First-principles data

[DFT-r2SCAN] SrW0.9Mo0.1O4 (space group I41/a), random solid solution: E_f = -2.9 eV atom⁻¹